Computed values

Formula; Space group; Case; Functional; Mean transverse strain [%]
Ba3CrO9Ta2; #164; under uniaxial strain of +2% in the [0001] direction; DFT-r2SCAN; -0.490